Computed values

Calculations on ZrTi2HfO (space group #123) with DFT-PBEsol (remark: doubtful: the cell and its end members may not have kept one structure) yield a mixing enthalpy with respect to Pm-3m Hf3ZrO and Pm-3m Ti3ZrO of 13.74 meV/atom.

With DFT-PBEsol, we obtain for Al7GaLa2 (space group #115) a formation energy per atom of -0.36 eV per atom.

Calculations on Li_{Zr} in zirconium monosulfide (space group #129) (12.5% Li) with DFT-r2SCAN yield a unit-cell parameter a of 3.630 Å, a lattice constant c of 5.428 Å, a mean dopant-site bond length (CN = 6) of 2.587 Å and a relative change in volume per atom of -0.638 %.

Calculations on the (010) surface of NbTi5C6 (space group C2/m) (13.8 Å film) with DFT-HSE06 (remark: doubtful: it includes the strain energy of another functional's geometry) yield a γ_surf of 3.95 J/m².

Calculations on a neutral B interstitial in ScHf2Al9 (space group P4/mmm) (24-atom cell) with AM05 yield a DOS near E_F (about ±0.4 eV) of 0.380 states/eV per atom.

With DFT (LDA), we obtain for a neutral Al interstitial in Ti2Al5 (space group I4/mmm) (35-atom cell, Ti-rich) (remark: doubtful: it includes the strain energy of another functional's geometry) an energy of formation of 2.58 eV.

With DFT-r2SCAN, we obtain for Cr2B (space group Fddd) a DOS near E_F (about ±0.4 eV) of 0.753 states/eV per atom.

With DFT-PBEsol, we obtain for V_{H}× in perovskite cesium calcium hydride (40-atom cell) a total spin moment m_s of the cell of 1 μB and a largest single-site spin moment (m_max) of 0.032 μB.

With r2SCAN+D3(BJ), we obtain for a 2D sheet of MoW2S4Te2 (space group #8) (1 layer) a CBM effective mass of 0.54 m_e.

With DFT (LDA), we obtain for a 2D sheet of Ga2In2S3Se (remark: doubtful) an orientationally averaged effective hole mass (harmonic average) of 3.082 m_e.

Calculations on Ni4Fe2AlMgC2 (space group #139) with PBEsol+DMFT yield a computed bandgap energy of 0.00 eV.

Calculations on Ru2YCP(100) (space group #63) (3.7 Å film) with optB88-vdW yield a DOS near E_F (about ±0.2 eV) of 0.502 states/eV per atom.